Computed values

the aqueous cleavage of the Si-Si bond of SiH2(OH)-Si(SiH3)(GeH3)2 (a cluster model of SiGe) by HF2⁻, 3 further explicit waters, etchant at 1 mol/L, associative path by r²SCAN-D4/SMD//B3LYP-D4 (remark: this method missed its lab check) → ΔG of the product complex vs. separated reactants (25 °C) -82.1 kJ/mol
oxidative attack of H2O2 on the Si–Si bond of SiH2(OH)–SiH3 (a cluster representing silicon) in water, 3 further explicit waters, etchant at 1 mol/L, multistep oxidation by LC-ωPBE-D3(BJ)/SMD//B3LYP-D4 (remark: this method missed its lab check) → ΔG of the product complex vs. separated reactants (25 °C) -509.0 kJ/mol
oxidation of the Ge–Si bond in Ge(OSiH3)3-SiH3 (a cluster model of SiGe beneath its native oxide) by HO2⁻ in aqueous solution, 3 further explicit waters, etchant at 1 mol/L, multistep oxidation by PBE0-D3(BJ)/SMD//B3LYP-D4 (remark: this method missed its lab check) → ΔG of the product complex vs. separated reactants (25 °C) -450.0 kJ/mol
the aqueous cleavage of the Si-Si bond of Si(SiH3)(OH)F-SiH3 (a cluster model of silicon) by HF2⁻, 3 further explicit waters, etchant at 1 mol/L, associative path by ωB97M-V/C-PCM//B3LYP-D4 (remark: this method missed its lab check) → ΔG of the product complex vs. separated reactants (25 °C) -132.0 kJ/mol